{"compound": "MgZnO2", "space_group": "I41/amd", "system": "neutral O vacancy, 32-atom cell, from the pure elements", "method": "r²SCAN", "formation enthalpy [eV]": 5.68}
{"compound": "Be4 Mg2 N1 P3", "space_group": "No. 8", "system": "(010) surface, 3.5 Å thick layer", "method": "HSE06@PBE", "calculated bandgap energy [eV]": 3.17}